Computed values

With DFT-LDA, we obtain for K6OSe2 [P-3m1, no. 164] an orientationally averaged effective hole mass (harmonic average) of 1.059 m_0 and an optical transition energy (median) of 5.022 eV.
Calculations on ordered Ga0.5Al0.5P [P3m1, no. 156] (+2% biaxial strain in the (0001) plane, other dimensions held) with GLLB-SC yield an orientationally averaged effective hole mass (harmonic average) of 0.328 m_0.
Calculations on Sr2TeI2 [P-3m1, no. 164] with MVS yield an orientationally averaged effective hole mass (harmonic average) of 0.745 m_0 and an optical transition energy (median) of 7.101 eV.
With DFT-LDA, we obtain for ZnCd2Mg3Se6 [P3m1, no. 156] an orientationally averaged effective hole mass (harmonic average) of 0.384 m_0.